{"formula": "YIrGa₂", "sg": "Cmcm, No. 63", "xc": "r²SCAN", "bare plasma frequency ωpl [eV]": 4.66, "square root of the mean-square Fermi velocity [×10⁵ m/s]": 5.06, "interconnect figure of merit ρλ [×10⁻¹⁶ Ω m²]": 12.4, "smallest intraband plasma frequency [eV]": 4.15, "maximum plasma energy ħω_p [eV]": 5.34, "product of resistivity and electron mean free path along the most favourable axis [×10⁻¹⁶ Ω m²]": 9.96}
{"formula": "La₂Pt₃Cu", "sg": "Fmmm, No. 69", "xc": "r²SCAN", "unscreened Drude plasma energy [eV]": 3.26, "minimum Drude plasma frequency over polarization directions [eV]": 3.20, "lowest plasmon energy ħω_pl [eV]": 11.76, "total solar absorptance of an opaque surface [%]": 50, "visible light transmittance of a 10 nm film [%]": 20, "spectral extent of optical hyperbolicity [eV]": 0.00}